Zr3S2Se4, Bi substituting for Se (site 1 of 2) in a sheet, 1 in 12 by PBEsol → energy of substitution 2.5 eV